Computed values

crystal	space group	system	method	remark	result	lab value
antimony	-	(11-20)-oriented film, approximately 11 Å thick, with As on the outermost Sb sites	DFT (PBE)	doubtful: the k-points may have missed a band edge, or a crossing of bands	ionization potential 4.81 eV	-
monoclinic Hf2TiVO8	Cm	-	r2SCAN meta-GGA	-	volume 13.1 Å³ per atom	-
trigonal ordered Sn0.25Si0.75(11-20) surface	P3m1	slab thickness 8.0 Å, H-passivated	HSEsol	-	calculated smallest direct gap 2.497 eV	-
orthorhombic ordered Sn0.5Si0.5O2(010) surface	Cmmm	t_film = 9.7 Å	PBE0@PBE	-	electron affinity 4.89 eV	-
monoclinic HfPtS4	P2/m	2D slab, number of layers: 2	PBE+D3(BJ)	doubtful: the cells may differ in a second way, such as a distortion that only some of them made, so their differences needn't come from the stated change	mean electron mass 0.46 electron masses	-
stishovite (silica)	P42/mnm	neutral oxygen vacancy, O-rich limit, 24-atom supercell	WC	doubtful: it includes the strain energy of another functional's geometry	defect formation energy 6.53 eV	-
monoclinic Sn4Si4C5Ge3	Pm	nitrogen substitutional on carbon (next to 2 Si and 2 Sn), 1 out of 10	r2SCAN+rVV10	doubtful: it includes the strain energy of another functional's geometry	substitution energy -0.71 eV	-
cubic manganese monogermanide(001) surface	P213	t_film = 4.7 Å	DFT (PBEsol)	-	spin polarisation near the Fermi level -24.63 %; largest spin moment on one atom 2.752 μB	-
face-centered cubic nickel	-	-	DFT (PBE)	-	net moment 0.65 μB per atom	saturation moment per atom 0.6 μB (bulk value)
Cd2SeS	Pmn21	(100) surface, 8.6 Å film	AM05	-	electron affinity 4.04 eV	-
rhombohedral antimony trisulfide	R-3m	2D slab, number of layers: 2	optB88-vdW	-	electron affinity 5.64 eV	-
trigonal NaAg2Br2I	P3m1	neutral iodine vacancy, 24-atom supercell, referenced to the pure elements	DFT (PBEsol)	-	defect formation energy 2.36 eV	-
triclinic Ga3Al3As4P2	P1	-	DFT (PBEsol)	-	Vickers hardness (empirical estimate) 6.594 GPa; longitudinal speed of sound in a polycrystal 5.705 km/s; transverse speed of sound in a polycrystal 3.256 km/s; elastic Debye temperature 385.1 K	-
InGaO2	-	Cd substituting for In in a sheet, 25% Cd	PBEsol+D3(BJ)	doubtful	net spin moment of the cell 0.125 μB; largest spin moment on one atom 0.029 μB	-
trigonal ordered ZnS0.5Se0.5(11-20) surface	P3m1	t_film = 7.9 Å	DFT (PBE)	-	calculated band gap 2.25 eV	-
WMoSi4	C2/m	(100) surface, 7.8 Å film	DFT (PBEsol)	-	work function 4.51 eV	-